compound, space group, case, method, remark, result
cubic Al2Au, "Fm-3m, No. 225", "free-standing (110) slab, 1.7 nm thick,, 8 atomic layers, 300 K, current along [1-10]", r2SCAN, not checked against measurements, "G_ball/W 15.1 G₀/nm; area-specific ballistic conductance G_bal/A 0.691 ×10¹⁵ S/m²; ballistic conductance per area normalized to the bulk value 0.969; conductivity ratio σ/σ_bulk assuming equal, constant relaxation times 0.808"
amorphous Al2SiO5 network, -, "one Kr atom, at one cell's lowest site, centred 2.42 Å from the nearest atom of the undisturbed glass, closest contact Kr to O 2.79 Å", PBE0-D3(BJ) on r²SCAN+rVV10 geometries, not checked against measurements; a learned potential made the glass; bonds of the glass change, "solution energy E_sol (gas-phase reference, negative = bound) 0.54 eV"
tetragonal MoSi2, "I4/mmm, No. 139", "cleavage along a (001) plane doped with Sc at Mo sites, C11b structure, 2.44 Sc per nm² or 1 per 4 primitive cells of the plane, neutral cell, cut between atomic planes 1.33 Å apart, with Si outermost on both sides", r2SCAN, -, energy per unit area to pull the two half-crystals rigidly apart by 2.2 Å 4.224 J/m2; rigid separation energy in the large-separation limit 4.584 J/m2
cubic BN, "F-43m, No. 216", "Mg at the B position (Mg_B), in its lowest form at each charge", HSE06, not checked against measurements, lowest eigenvalue of the elastic dipole tensor in charge state 0 (positive for lattice expansion) 21.6 eV; middle principal value of the elastic dipole tensor Pij at q = 0 (positive = expands the crystal) 26.7 eV; maximum eigenvalue of the elastic dipole tensor Pij for q = 0 (positive = expansive) 26.7 eV
4H-SiC, P63mc, "B on C's site next to Mg on Si's site, 4H polytype, charge -2, spin 1/2, on the quasi-cubic site of C and the quasi-cubic site of Si, about C3v symmetry, nucleus: Si with 4 C at 1.89 to 1.91 Å, 2.89 Å from the atom with the most spin", PBEsol on HSE06 geometries, -, Voronoi atomic spin population ρ 0.007 electrons
anatase TiO2, -, "vanadium at the Ti position, net spin 1 μB at charge 0 and 2 μB at charge -1", r2SCAN, such energies were too low in their lab check, vertical photoionisation energy for electron release from charge state -1 0.73 eV
the reaction SiH2I2* → SiH2I* + I* on Ni-terminated δ-Ni2Si(100) (axes b < a < c) precovered with 2.9 CH2CHCH2 per nm², -, 1.05 nm² cell, r²SCAN+rVV10//rev-vdW-DF2, "the same calculation in rev-vdW-DF2 missed its lab check on clean surfaces' barriers; the barrier may be too high, as the path starts above the reactants' lowest state; the saddle has no imaginary mode on a rigid slab; the layer rearranges into a higher form than its reference, and a lower one may exist; the barrier may be too low, as DFT didn't follow the whole path", "transition-state energy referenced to the vapour-phase reactant -0.79 eV; ETS(covered) − ETS(clean), both relative to the gas phase 1.72 eV"
"silicon (100) (clean p(2×2) buckled-dimer starting surface, added fluorine coverage 13.5 nm⁻²)", -, "one impact of a neutral 25 eV He atom, incident along the normal, aimed at a point 0.1 Å from the highest Si atom, on a line that passes 1.30 Å from F 0.8 Å above the top and 1.50 Å from F 0.6 Å above the top, slab at 0 K", RPBE molecular dynamics, "not checked against measurements; the pseudopotentials make the closest collision's repulsion too low; one trajectory, not a mean", He kinetic energy after reflection 16.41 eV; fraction of incident energy retained by the reflected He 65.6 %
"SiH3(NMe2) adsorbed on bare diamond(100), with symmetric dimers (2×1)", -, "coverage 0.99 per nm², intact", r²SCAN+rVV10, "a lower magnetic state wasn't used; at best metastable, as a reacted form is lower in r2SCAN+rVV10", "total Bader charge summed over the adsorbate atoms, net of nuclear charge 0.08 e; adsorption-induced vacuum level shift -0.56 eV"
SiO2 on the polar faces of 4H-SiC, -, C atom (bonded to 1 C at 1.52 Å and 3 Si at 1.97 to 1.98 Å; 1.6 Å from the defect's centre; 5.9 Å into the 4H-SiC from the interface at the C face (000-1) of 4H-SiC) at a Si vacancy (charge +2; 6.4 Å into the 4H-SiC from the interface at the C face (000-1) of 4H-SiC) in a stack, PBEsol ΔSCF on HSE06 geometries, atoms' shifts narrowly missed their lab check; one small model of the interface; atoms move off their sites, "XPS binding-energy shift of C 1s from the same atom's defect-free value 1.66 eV; C 1s binding-energy shift excluding final-state screening, vs. the same atom with no defect 1.87 eV; final-state contribution to the C 1s core-level shift relative to the same atom without the defect -0.21 eV"
the aqueous cleavage of the Ge-Si bond of Ge(SiH3)(OH)2-SiH3 (a cluster model of SiGe) by HF2⁻, -, "6 further explicit waters, etchant at 1 mol/L, associative path", LC-ωPBE-D3(BJ)/SMD//B3LYP-D4, this method missed its lab check; ωB97M-V's barriers for Ge and SiGe are far above those from measured etch rates, largest free energy barrier at 25 °C measured from the reactants or any preceding minimum 148.2 kJ mol⁻¹; common logarithm of the transition-state theory (TST) rate per bond per second in 1 molar etchant at 25 °C -13.2
heavily doped GaSb (F-43m) with 3.12% substitution of Ga by Sc ([Sc] = 5.5×10²⁰ cm⁻³), -, "periodic array of neutral dopants, at the undoped r2SCAN+rVV10 lattice, no spin-orbit coupling", TASK on r²SCAN geometries, not checked against measurements, "VBM energy of the doped crystal relative to the pristine VBM, after alignment at the host cores -0.078 eV; Bloch character retained by the valence band edge 95 %; proportion of the VBM wavefunction residing on Sc 3.9 %; CBM energy of the doped crystal relative to the pristine CBM, after alignment at the host cores 0.062 eV; spectral weight retained by the conduction band edge 90 %; Sc-projected weight of the conduction-band edge 0.0 %"
parallel bilayer of GaSe-type GaTe in AbbA BccB stacking, -, "sites lettered from the bottom, anions in capitals", HSE06-D3(BJ) on r²SCAN+rVV10 geometries, not checked against measurements, change in electrostatic potential from the bottom vacuum to the top vacuum -37.4 mV
F on O's site in amorphous Ga2O3, -, "at an O site originally bonded to Ga at 1.81 Å, Ga at 1.87 Å, Ga at 1.92 Å", HISS, a learned potential made the glass; not checked against measurements; one site in one model, "Fermi level, counted upwards from the conduction band minimum, at which the ion takes two electrons and parts into a neutral O vacancy and a distant ion (charge +1) -0.33 eV"
the reaction SiH2Cl2* → SiHCl2* + H* on Si-terminated Mo3Si(110) precovered with 3.7 PF3 per nm², -, 1.35 nm² cell, harmonic transition-state theory on optB88-vdW//rev-vdW-DF2, "the same calculation in rev-vdW-DF2 missed its lab check on clean surfaces' barriers; the layer rearranges into a higher form than its reference, and a lower one may exist", "log₁₀(k_−1/s⁻¹), reverse step, per site with θ = 1 for each reacting adsorbate, T = 300 °C 9.3; log10 of the reactive uptake coefficient at 300 °C, excluding site blocking by the layer -0.1"
"SiHMe3 adsorbed on fluorinated bixbyite In2O3(111), with 3.4 bridging F per nm²", -, "coverage 0.56 per nm², intact", r²SCAN+rVV10, "not checked against measurements; at best metastable, as a reacted form is lower in r2SCAN+rVV10", adsorption energy (negative if bound) -0.88 eV
a-In–Ga–Zn–O with cation ratio In:Ga:Zn = 1:4:1, -, "H atom (neighbours Ga at 1.63 Å (which has 3 O), Ga at 1.82 Å (4 O); nearest O at 2.50 and 2.70 Å) at an O vacancy holding one H (charge +1; as H on metal; the missing O was bonded to 3 Ga and 1 Zn; nearest metals Ga at 1.8 Å, Ga at 2.0 Å, Ga at 2.4 Å, Zn at 2.6 Å and Ga at 3.6 Å)", r2SCAN, "such values missed their lab check, which had only other elements; a learned potential made the glass", ²H quadrupole coupling constant C_Q 0.085 MHz; asymmetry parameter η of the electric field gradient tensor 0.20
clean Si0.5Ge0.5(001)-(2×1) strained to Si (−2.0%), -, "reaction N (adatom) + Si (top layer) → N (top layer) + Si (adatom) (an adatom's exchange into the top layer), 2.36 nm² cell", HSE06-D3(BJ)//r²SCAN+rVV10, not checked against measurements; a bare dimer is flat rather than buckled in some state; one random arrangement of the alloy, E_rxn 0.72 eV
Zn(Me-amd)(C2H5) dissociation on Ni(111) (Zn(Me-amd)(C2H5)* → Zn(Me-amd)* + C2H5*), -, "Me-amd: N,N'-dimethylacetamidinate", r²SCAN+rVV10//rev-vdW-DF2, this method puts whole depositions too far uphill, reaction energy with each species adsorbed separately 0.13 eV
amorphous Si3N4 with 4.3 NH2/nm² and 4.3 NH/nm², -, "band of the rock of NH2 bonded to Si (mixed with the wag of NH2 bonded to Hf and Si; the higher in wavenumber of 2 such; one mode per cell) at the reacting site after the step N-H* + HfCl4 → N-HfCl3* + HCl, 1.2 nm² cell", rev-vdW-DF2, "such values missed their lab check in r2SCAN+rVV10; one small patch, and a learned potential made the glass; the product may have lower forms", ω_harm 865 1/cm
"SiFI* → SiF* + I* elementary reaction on Si-terminated ZrSi2 ((021) facet, axes c < a < b)", -, -, r²SCAN+rVV10//rev-vdW-DF2, the same calculation in rev-vdW-DF2 missed its lab check, barrier height from the adsorbed reactant to the transition state 0.29 eV
bixbyite Dy2O3, -, "Cr at the Dy position (Cr_Dy), on the 8a site with 6 O neighbours at a mean 2.28 Å", HSE06, -, distance between Cr and its nearest neighbor O in the -1 charge state 2.16 Å; chromium displacement from the lattice site in the -1 charge state 0.01 Å
MeOH adsorbed on α-cristobalite SiO2(101) with 4.9 Cl per nm², -, "coverage 0.61 per nm², intact", ωB97M-V//r²SCAN+rVV10, not checked against measurements, adsorption energy (negative if bound) -0.42 eV
reaction MoO2(acac)2* → MoO(acac)2* + O* on Mo(111), -, acac: acetylacetonate, harmonic transition-state theory on r²SCAN+rVV10//rev-vdW-DF2, "the same calculation in rev-vdW-DF2 missed its lab check on barriers; only an estimate, as no saddle converged", "log10(k1/s⁻¹), forward step, T = 200 °C 7.4; log10(k1/s⁻¹), forward step, T = 300 °C 8.4; log10(k1/s⁻¹), forward step, T = 400 °C 9.2; log₁₀(k_−1/s⁻¹), reverse step, per site with θ = 1 for each reacting adsorbate, T = 300 °C 0.5; log10 γ at 300 °C, γ = reaction probability per gas-surface collision 0.0"
monoclinic (P21/c) Hf0.5Zr0.5O2 with Ga on 6.25% of the cation sites and P on 6.25% of the cation sites, -, "stress-free, one quasi-random Hf14Zr14Ga2P2O64 cell", r2SCAN, not checked against measurements, shortest cell edge in the pseudocubic setting 5.100 Å; bpc (apc ≤ bpc ≤ cpc) 5.158 Å; maximum pseudocubic lattice parameter 5.364 Å
cubic CoSi2, "Fm-3m, No. 225", "random distribution of S on the Si sublattice, 2.9 per 100 lattice sites, or 4% of the Si sites, atoms at rest, averaged over directions", r²SCAN + Kubo-Greenwood on PBEsol geometries, the extrapolation to zero broadening is over 20% unsure, residual (zero-temperature) resistivity 9.7 uOhm cm; residual electrical resistivity normalized by defect concentration 3.3 μΩ cm per % of sites
bare Ir(111), -, "ordered monolayer of the carboxylic acid C13H23F3O2 (R-COOH → RCOO* + ½ H2, R = 12,12,12-trifluorododecyl), 3.14 molecules per nm², 1 per cell", optB88-vdW on rev-vdW-DF2 geometries, this kind of calculation missed its lab check; such changes were mostly too negative; noisy by about 0.05 eV, overlayer-induced change in work function ΔW -1.22 eV
Re, P63/mmc, dissolved Ca, PBEsol on r²SCAN geometries, the same calculation in r2SCAN missed its lab check on differences between solutes; may not be converged with the cell's size; this route is in doubt, "equilibrium activation energy for diffusion by the vacancy mechanism, relative to its most stable site 4.34 eV"
bare rutile GeO2(110), -, "ordered monolayer of the carboxylic acid C9H18O2 (R-COOH → RCOO* + H*, R = octyl, H* on a surface anion), 3.74 molecules per nm², 2 per cell", r²SCAN+rVV10 on rev-vdW-DF2 geometries, this kind of calculation missed its lab check; sensitive to the slab's thickness; such changes were mostly too negative, "ΔΦ (vacuum level shift, no band bending) -2.57 eV"
low-density amorphous InGaZnO4 (4.75 g/cm³), -, "O atom (bonded to 2 Ga and 1 Zn; 1.80 Å from the defect) at an O vacancy (charge +2; the missing O was bonded to 2 Ga and 2 Zn; nearest metals Ga at 1.7 Å, Zn at 2.1 Å, Ga at 2.5 Å, Zn at 2.7 Å and Ga at 3.1 Å)", HSE06 on r²SCAN geometries, such values missed their lab check; a learned potential made the glass; includes a lasting rearrangement of the glass, oxygen-17 quadrupolar coupling C_Q 4.86 MHz
gaseous MnCp(C2Me2)(CO), -, name: (2-butyne)(carbonyl)(cyclopentadienyl)manganese, ωB97M-V//ωB97X-D3(BJ), a ground state's spin is unsure; spin-contaminated, contribution of manganese 3d atomic orbitals to the molecular orbital holding the excess electron in the relaxed anion 47 %; contribution of carbon 2p atomic orbitals to the molecular orbital holding the excess electron in the relaxed anion 34 %; contribution of oxygen 2p atomic orbitals to the molecular orbital holding the excess electron in the relaxed anion 16 %; rms radius of the anion orbital holding the extra electron after geometry relaxation 1.6 Å
interstitial In near the interface of amorphous HfO2 on amorphous InGaZn4O7, -, "0.4 Å into the amorphous HfO2 from interface 1, bonded to 4 O at charge +3, bonded to 3 O at charge +1", HSE06, one site in one model; one charge is only metastable; includes a wider rearrangement of the stack; the defect moves or rebonds away from this site; not converged with the cell's size; its depth differs with its charge; this method missed its lab check; includes rebonding, mass-weighted displacement ΔQ between charge states +3 and +1 76.0 amu^½ Å